DFT results

Compound; Space group; Case; Functional; Remark; Result
Si2ON2; Cmc21; interstitial Mn; r2SCAN, against HSE06's band edges; -; "depth of the donor charge transition level from the CBM 1.80 eV; EA − EV 4.81 eV; deepest defect energy level (above the VBM or below the CBM, whichever is closer) 3.12 eV"
Li2Se2; P-1, no. 2; hydrogen in an interstitial position (H_i); r2SCAN, against HSE06's band edges; -; "depth of the donor charge transition level from the CBM 0.70 eV; deepest defect energy level (above the VBM or below the CBM, whichever is closer) 0.70 eV; EA − EV 0.85 eV; ΔE_form(H_i, q = +1) at the VBM 0.85 eV"
wurtzite BeO; P63mc, no. 186; cobalt in an interstitial position (Co_i); r2SCAN, against HSE06's band edges; -; "depth of the donor charge transition level from the CBM 3.35 eV; EA − EV 7.13 eV; deepest defect energy level (above the VBM or below the CBM, whichever is closer) 3.66 eV"
KBiW2O8; C2/c, no. 15; nitrogen at the oxygen position (N_O); r2SCAN, against HSE06's band edges; -; "depth of the donor charge transition level from the CBM 2.71 eV; deepest defect energy level (above the VBM or below the CBM, whichever is closer) 1.17 eV; dopant acceptor ionization energy EA − EV 1.17 eV"
NaB3; P4/mbm; Si on B's site; a hydrogen-like model (on r2SCAN's band mass); a hydrogen-like estimate; "depth of the donor charge transition level from the CBM 0.09 eV; deepest defect energy level (above the VBM or below the CBM, whichever is closer) 0.09 eV"
KSi2P3; C2/c, no. 15; manganese at the silicon position (Mn_Si); r2SCAN, against HSE06's band edges; -; "depth of the donor charge transition level from the CBM 1.31 eV; EA − EV 1.20 eV; deepest defect energy level (above the VBM or below the CBM, whichever is closer) 0.48 eV"
Ga4SnO8; C2/m; interstitial O; r2SCAN, against HSE06's band edges; -; "depth of the donor charge transition level from the CBM 2.46 eV; EA − EV 2.85 eV; deepest defect energy level (above the VBM or below the CBM, whichever is closer) 1.58 eV"
chalcopyrite ZnGeSb2; -; aluminum in an interstitial position (Al_i); a hydrogen-like model (on r2SCAN's band mass); a hydrogen-like estimate; "depth of the donor charge transition level from the CBM 0.00 eV; deepest defect energy level (above the VBM or below the CBM, whichever is closer) 0.00 eV"